Computed values

| crystal | functional | remark | added surface stress [N/m] |
|---|---|---|---|
| ⅔ F + ⅓ H on diamond (111) at −1% strain | PBEsol | counted from the hydrogen-terminated face | -1.14 |
| Si-face 3C-SiC(111) terminated with 2/3 F and 1/3 Cl under +2% strain | PBEsol | counted from the hydrogen-terminated face | -0.350 |
| ⅓ Cl + ⅓ F + ⅓ N on Ge(111) at −2% strain | Our DFT code (LDA) | counted from the hydrogen-terminated face | 3.98 |
| ⅔ F + ⅓ N on Si(111) | VASP (PBE) | counted from the hydrogen-terminated face | 5.86 |
| Si(111) with mixed As/OH/Sb termination (1/3 ML each) under +1.4% strain | PBEsol | counted from the hydrogen-terminated face | 0.299 |
| CF3/P-modified Ge(111) (θ_CF3 = 2/3, θ_P = 1/3) | PBEsol | counted from the hydrogen-terminated face | 1.13 |
| Si(111) with mixed H/I/OCH3 termination (1/3 ML each) under −1.5% strain | Our DFT code (LDA) | counted from the hydrogen-terminated face | -0.114 |